Calculations on Co substituting for Si at the (112)[1-10] symmetric tilt grain boundary in C11b MoSi2 (substituting for Si 2.8 Å from the boundary plane, one solute atom per 0.82 nm²) with DFT-r2SCAN (remark: not checked against measurements) yield an E_seg vs. substitutional solute in bulk MoSi₂ (E_seg < 0: segregation favored) of -0.47 eV.